Computed values

Q: What does harmonic transition-state theory on r2SCAN+rVV10//rev-vdW-DF2 give for the reaction Ru(dmbd)* + O* → Ru(CH3C(CH)C(CH2)CH3)* + OH* on Ru(0001) (dmbd: 2,3-dimethylbutadiene) (remark: the same calculation in rev-vdW-DF2 missed its lab check on barriers)?
A: The log10 of the forward rate constant in s⁻¹ (200 °C, per site at unit coverages) is -4.8, the log10 of the forward rate constant in s⁻¹ (300 °C, per site at unit coverages) is -1.7, the log10 of the forward rate constant in s⁻¹ (400 °C, per site at unit coverages) is 0.5 and the log10 of the backward rate constant in s⁻¹ (300 °C, per site at unit coverages) is 2.5.

Q: What does harmonic transition-state theory on r2SCAN+rVV10//rev-vdW-DF2 give for the reaction CCHCHC* + O* → CCHCC* + OH* on Mo(110) (remark: the same calculation in rev-vdW-DF2 missed its lab check on barriers)?
A: The log10 of the forward rate constant in s⁻¹ (200 °C, per site at unit coverages) is -10.9, the log10 of the forward rate constant in s⁻¹ (300 °C, per site at unit coverages) is -6.7, the log10 of the forward rate constant in s⁻¹ (400 °C, per site at unit coverages) is -3.7 and the log10 of the backward rate constant in s⁻¹ (300 °C, per site at unit coverages) is 2.7.